Task: estimate the r²SCAN result for ZrRh2 (P63/mmc).
Answer: formation energy -0.79 eV/atom

Q: What does HSE06 give for Cs3Sc3ZrS8 (R-3m)?
A: The computed least direct gap is 2.30 eV and the computed band gap with spin-orbit coupling is 2.26 eV.

Task: estimate the r²SCAN result for CoPd12Sn3 (P4/mmm).
Answer: magnetisation 0.16 T and spin polarisation at Fermi level -21 %

Q: What does HSE06 give for Ca4Ag3F12 (Im-3)?
A: The sizes of the largest moments within atomic spheres (Ag) is 0.23 μB.

Task: estimate the r²SCAN result for Y5Fe2Ag (I4/mcm).
Answer: nearest neighbours (Fe–Fe) 2.29 Å, nearest neighbours (Y–Fe) 2.99 Å and nearest neighbours (Y–Ag) 3.18 Å

Task: estimate the r²SCAN result for Mg8In3Ga2 (Cmmm).
Answer: field gradient Vzz (Ga) 4.07 ×10²¹ V/m², field gradient's asymmetry (Ga) 0.28, quadrupole coupling size (Ga) 16.8 MHz and highest NQR line (Ga) 8.53 MHz

Task: estimate the r2SCAN+U result for CaV3O8 (C2/m).
Answer: bulk modulus 70 GPa

Q: What does r²SCAN give for MgAg2Sb (P4/mmm)?
A: The mean Bader charge (Mg) is 1.60 e, the mean Bader charge (Ag) is -0.35 e and the mean Bader charge (Sb) is -0.90 e.

Task: estimate the r²SCAN result for In(SeO3)(OH) (P-1).
Answer: distance to the next valence band 0.06 eV

Q: What does r²SCAN give for Ba3Zn8Ga3 (C2/m)?
A: The resistivity times mean free path along worst axis is 40.3 ×10⁻¹⁶ Ω m².

Task: estimate the r2SCAN+rVV10 result for Rb2Tl2SnBr6 (C2/m).
Answer: distance to the next valence band 0.68 eV

Task: estimate the r²SCAN result for Ca2Ni3IrAs4 (P-4m2).
Answer: states at the Fermi level per eV per atom of its element (Ca 3d) 0.29, states at the Fermi level per eV per atom of its element (Ni 3d) 0.55, states at the Fermi level per eV per atom of its element (Ir 5d) 0.89, states at the Fermi level per eV per atom of its element (As 4s) 0.057 and states at the Fermi level per eV per atom of its element (As 4p) 0.39